{"compound": "amorphous In-Ga-Zn oxide (In:Ga:Zn = 1:4:1)", "system": "O atom (bonded to 1 In, 1 Ga and 1 Zn; 3.89 Å from the defect) at interstitial H (charge -1; as a hydroxyl; nearest metals Ga at 2.4 Å, Ga at 2.5 Å, Ga at 2.6 Å, Ga at 3.0 Å and In at 3.1 Å)", "method": "HSE06 on r2SCAN geometries", "remark": "such values missed their lab check; a learned potential made the glass; metals trap two of the electrons, and in HSE06 such forms are almost never as stable as charge +1", "C_Q (e²qQ/h) of ¹⁷O [MHz]": 5.04}
{"compound": "wurtzite gallium mononitride", "system": "vacancy-Be pair (Vac_Ga–Be_Ga), global-minimum configuration found for each charge state", "method": "DD-r2SCAN", "remark": "the spin is unsure; not checked against measurements", "relaxation volume for q = -1, E_F at the VBM [Å^3]": -3.2, "relaxation volume of the defect with charge -1, electron chemical potential at the CBM [Å^3]": -9.3, "slope of defect formation energy vs. (001) biaxial tensile strain, charge state -1, Fermi level at VBM [meV/%]": 81, "dE_f/dε for uniaxial stress ∥ [100] (ε > 0 in tension, q = -1, E_F = E_VBM, min. over orientations) [meV/%]": 9, "maximum strain derivative of the defect formation energy over orientations, uniaxial tension along [100], charge state -1, Fermi level at the VBM [meV/%]": 41}
{"compound": "clean InN(0001)-2×2 with In adatoms", "system": "reaction N2H4(g) → N2H3* + H* (dissociative adsorption; N2H3 goes to the In rest atom and H to the In adatom) at an adatom and the nearest rest atom (bare In and bare In), 1.30 nm² cell", "method": "HSE06-D3(BJ)//r2SCAN+rVV10", "remark": "not checked against measurements; its electronic state is in doubt", "overall reaction energy, from the separated reactants to the product [eV]": -1.15}
{"compound": "amorphous In-Ga-Zn-O (In:Ga:Zn = 4:1:1)", "system": "Ga atom (bonded to 4 O; 2.35 Å from the defect) at an O vacancy holding two H (charge 0; as two H on metals; the missing O was bonded to 4 In; nearest metals In at 2.1 Å, In at 2.2 Å, In at 2.3 Å, In at 2.4 Å and Ga at 3.2 Å)", "method": "r2SCAN meta-GGA", "remark": "not checked against measurements; a learned potential made the glass; with the core hole its sign may differ", "initial-state Ga 1s core-level shift (CLS) from the mean Ga binding energy in the defect-free film [eV]": -0.12, "initial-state Ga 1s core-level binding energy shift relative to the same atom in the defect-free structure [eV]": 0.01}
{"compound": "Pd interstitial in a-TaC", "system": "seeded in the largest open-volume sites and relaxed, site-averaged", "method": "r2SCAN meta-GGA", "remark": "a learned potential made the glass", "QTAIM charge of Pd at the equilibrium position [e]": -0.39, "volume of the Bader basin of Pd at its resting site [Å^3]": 16.5, "magnetic moment of Pd at rest (not at a saddle point) [μB]": 0, "nearest-neighbour distance from Pd at its equilibrium position [Å]": 2.18}
{"compound": "(0001)-oriented AlN with three-quarters of a monolayer of fluorine atoms, referenced to the topmost aluminum layer", "system": "surface Al atom (bonded to 3 N, and to Cl of the adsorbate; 1.7 Å below the adsorbate-free surface's top heavy atom; one of 2 alike) beside intact adsorbed AlCl3, θ = 1.00 nm⁻²", "method": "r2SCAN ΔSCF on r2SCAN+rVV10 geometries", "remark": "its lab check passed, but had no case like this; the slab has an unscreened polarization field; partly dissociated, with a bond stretched by over 18%; at best metastable, as a reacted form is lower; a bond of the surface opens", "Al 2p3/2 final-state shift vs. the substrate line [eV]": 0.10}
{"compound": "hydroxylated alpha-Al2O3 (1-102) carrying 4.1 × 10¹⁴ terminal and 4.1 × 10¹⁴ bridging OH per cm²", "system": "band of the bend of OH bonded to three Al (the lower in wavenumber of 2 such; 3 modes per cell) at the reacting site before the step O-H* + SiMe3(NMe2) → O-SiMe3* + HNMe2, cell area 1.2 nm²", "method": "rev-vdW-DF2", "remark": "not checked against measurements", "out-of-plane IR intensity per cell [km/mol]": 25}
{"compound": "clean rutile SnO2 (110) surface", "system": "ordered monolayer of the carboxylic acid C9H18O2 (R-COOH → RCOO* + H*, R = octyl, H* on a surface anion), molecular coverage 4.66 nm⁻², 2 per periodic cell", "method": "r2SCAN+rVV10 on rev-vdW-DF2 geometries", "remark": "this kind of calculation missed its lab check; sensitive to the slab's thickness; such changes were mostly too negative; not every molecule is bonded to the surface; protons moved, so the layer isn't quite the equation's product", "surface-dipole contribution to the work function change on coating (vacuum-level step, no band bending) [eV]": -2.24}
{"compound": "hydroxylated monoclinic HfO2(-111), with 2.3 terminal OH, 2.3 bridging OH and 2.3 H2O per nm²", "system": "reaction O-H* + Ti(OiPr)4 → O-Ti(OiPr)3* + iPrOH (first ligand exchange), 1.31 nm² cell", "method": "r2SCAN+rVV10", "remark": "not checked against measurements; includes a rearrangement after desorption", "energy cost of desorbing the gaseous product from the surface [eV]": -0.01}
{"compound": "indium- and phosphorus-doped TiO2 anatase (1 In and 1 P in place of titanium in 16 formula units)", "system": "most stable configuration found, fully relaxed, Pm symmetry, ideal anatase axes, a ≤ b", "method": "DFT (PBEsol)", "remark": "the same calculation in PBEsol on the r2SCAN+rVV10 structure missed its lab check", "optical dielectric constant ε_opt (E ∥ a)": 6.52, "bb component of the electronic dielectric tensor": 6.03, "high-frequency dielectric constant along c": 5.66}
{"compound": "Ni2Al3", "space_group": "P-3m1", "system": "Cd on Ni's site, rich limits set by the pure elements or spontaneous vacancies, ignoring other compounds", "method": "PBEsol on r2SCAN geometries", "remark": "not checked against measurements", "solution energy of Cd under Ni-rich conditions, relative to bulk Cd [eV]": 2.49, "solution energy of Cd under Al-rich conditions, relative to bulk Cd [eV]": 0.94}
{"compound": "molybdenum monocarbide", "space_group": "#187", "system": "Au diffusion via vacancies, on the Mo sublattice, in a pair with one Mo vacancy", "method": "PBEsol on r2SCAN geometries", "remark": "not checked against measurements", "vacancy–solute binding energy, positive for attraction [eV]": 1.06}